1. α-cristobalite SiO2(101) with 4.9 F per nm², ligand transfer F* + SOCl2 → Cl* + SOFCl, which hands Cl to a top Si atom (originally bonded to 3 O and 1 F), 1.63 nm² cell: transition-state theory on RPBE//r2SCAN+rVV10 (remark: r2SCAN+rVV10 missed its lab check on barriers) log10 of the pseudo-first-order rate constant in s⁻¹ per free site, from the gas at 1 Torr and 150 °C -32.7, log10 of the pseudo-first-order rate constant in s⁻¹ per free site, from the gas at 1 Torr and 250 °C -26.3, log10 of the pseudo-first-order rate constant in s⁻¹ per free site, from the gas at 1 Torr and 350 °C -21.9
2. slab of Si(111) whose top-layer atoms are each capped with one H, etch step (*Si)3Si(NH2) + HF(g) → (*Si)2SiF(NH2) + *SiH (HF breaking the Si-Si back bond), computational cell spanning 1.15 nm² in the surface plane: transition-state theory on RPBE//r2SCAN+rVV10 (remark: r2SCAN+rVV10 missed its lab check on barriers) common logarithm of the rate in s⁻¹ per empty site for crossing the barrier from the gas at 1 Torr and 25 °C -27.3, common logarithm of the rate in s⁻¹ per empty site for crossing the barrier from the gas at 1 Torr and 250 °C -14.5, common logarithm of the rate in s⁻¹ per empty site for crossing the barrier from the gas at 1 Torr and 600 °C -7.6, log10 k (k in s⁻¹, reaction from the adsorbed state, 25 °C) -21.5, log10 k (k in s⁻¹, reaction from the adsorbed state, 250 °C) -7.0